Simulation summary

alpha-quartz SiO2, S_{O}-Zr_{Si} pair, charge +1, spin 1/2, about C1 symmetry, nucleus: O with 2 Si at 1.60 to 1.62 Å, 3.05 Å from the atom with the most spin, the lower in isotropic coupling's size of 2 such | hybrid DFT (HSE06) | ¹⁷O HFC principal value Aii (lowest in magnitude): -0.04 MHz | intermediate-magnitude principal value of the ¹⁷O hyperfine tensor: -0.16 MHz | ¹⁷O principal hyperfine coupling constant (largest in magnitude): -6.61 MHz | core contribution to the ¹⁷O Fermi contact term: 1.58 MHz
HfO2 in Pca2_1, F_{O}-Sc_{Hf} pair, charge +1, spin 1/2, on the O site with 3 Hf at a mean 2.10 Å, about C1 symmetry, nucleus: O with 3 Hf at 2.03 to 2.23 Å, 2.56 Å from the atom with the most spin | hybrid DFT (HSE06) (remark: a lower, rearranged state exists; the electron may be partly the host's own) | ¹⁷O HFC principal value Aii (lowest in magnitude): 1.22 MHz | intermediate-magnitude principal value of the ¹⁷O hyperfine tensor: 1.54 MHz | ¹⁷O principal hyperfine coupling constant (largest in magnitude): -49.9 MHz | core contribution to the ¹⁷O Fermi contact term: 14.5 MHz
baddeleyite (ZrO2), Ru_{Zr} defect, charge -1, spin 1/2, about C1 symmetry, nucleus: O with 3 Zr at 2.14 to 2.26 Å and 1 Ru at 2.16 Å, 2.16 Å from the atom with the most spin | hybrid DFT (HSE06) | ¹⁷O HFC principal value Aii (lowest in magnitude): -4.85 MHz | intermediate-magnitude principal value of the ¹⁷O hyperfine tensor: -6.09 MHz | ¹⁷O principal hyperfine coupling constant (largest in magnitude): -17.4 MHz | core contribution to the ¹⁷O Fermi contact term: 1.90 MHz
θ-Al2O3, F_{O}-Ga_{Al} pair, charge 0, spin 1/2, on the Al site with 4 O at a mean 1.77 Å and the O site with 3 Al at a mean 1.83 Å, about Cs symmetry, nucleus: O with 3 Al at 1.76 to 1.88 Å, 3.19 Å from the atom with the most spin, mean of 2 alike | hybrid DFT (HSE06) (remark: this charge is never the stable one) | ¹⁷O HFC principal value Aii (lowest in magnitude): -19.1 MHz | intermediate-magnitude principal value of the ¹⁷O hyperfine tensor: -19.3 MHz | ¹⁷O principal hyperfine coupling constant (largest in magnitude): -25.6 MHz | core contribution to the ¹⁷O Fermi contact term: 1.20 MHz
MgO in Fm-3m, B_{Mg}-Na_{Mg} pair, charge +1, spin 1/2, about C1 symmetry, nucleus: O with 4 Mg at 2.02 to 2.15 Å and 1 Na at 2.27 Å, with the most spin | hybrid DFT (HSE06) | ¹⁷O HFC principal value Aii (lowest in magnitude): 79.3 MHz | intermediate-magnitude principal value of the ¹⁷O hyperfine tensor: 79.7 MHz | ¹⁷O principal hyperfine coupling constant (largest in magnitude): -270 MHz | core contribution to the ¹⁷O Fermi contact term: 97.5 MHz
rutile GeO2 in P4_2/mnm, Y_{Ge} defect, charge +1, spin 1, about C2v symmetry, nucleus: O with 2 Ge at 1.82 Å and 1 Y at 2.11 Å, 2.88 Å from the atom with the most spin, mean of 2 alike | hybrid DFT (HSE06) | ¹⁷O HFC principal value Aii (lowest in magnitude): 0.07 MHz | intermediate-magnitude principal value of the ¹⁷O hyperfine tensor: -1.11 MHz | ¹⁷O principal hyperfine coupling constant (largest in magnitude): -5.62 MHz | core contribution to the ¹⁷O Fermi contact term: 1.65 MHz
cubic Y2O3, Ge_{Y}-H_{i} pair, charge +1, spin 1/2, on the Y site with 6 O at a mean 2.28 Å, about C1 symmetry, nucleus: O with 1 Ge at 1.85 Å and 3 Y at 2.33 to 2.54 Å, 1.85 Å from the atom with the most spin | hybrid DFT (HSE06) (remark: this charge is never the stable one) | ¹⁷O HFC principal value Aii (lowest in magnitude): -47.8 MHz | intermediate-magnitude principal value of the ¹⁷O hyperfine tensor: -48.0 MHz | ¹⁷O principal hyperfine coupling constant (largest in magnitude): -108 MHz | core contribution to the ¹⁷O Fermi contact term: 15.9 MHz